Calculated properties

crystal  case  method  remark  electronic energy of the singlet relative to the triplet [eV]
gaseous MoCpBr2⁻  triplet, anion of: dibromo(cyclopentadienyl)molybdenum  ωB97M-V//ωB97X-D3(BJ)  the singlet is spin-contaminated, so the true gap may differ much  0.31
gaseous Ir(OH)  name: hydroxoiridium  PBE0-D3(BJ)//ωB97X-D3(BJ)  the singlet is spin-contaminated, so the true gap is probably about twice this  0.27
gaseous MoCl3Br2⁻  triplet, anion of: dibromotrichloromolybdenum  PBE0-D3(BJ)//ωB97X-D3(BJ)  the singlet is spin-contaminated, so the true gap is probably about twice this  0.47
gaseous PtOF⁺  triplet, cation of: fluorooxoplatinum  B2GP-PLYP-D3(BJ)//ωB97X-D3(BJ)  the singlet is spin-contaminated, so the true gap is probably about twice this; spin-contaminated  0.32